Simulation summary

Compound  Case  Functional  Remark  Mixing energy relative to isostructural Ta3Br8 and Ta3Cl8 sheets [meV atom⁻¹]
Ta3Br6Cl2  sheet  PET-OMAD-S (machine-learned potential)  doubtful: the cell and its end members may not have kept one structure  12.45
Br4Cl4Ta3  2D sheet  DFT-PBEsol  doubtful: the cell and its end members may not have kept one structure  0.242
BrCl7Ta3  2D sheet  DFT (LDA)  doubtful: it includes the strain energy of another functional's geometry  0.314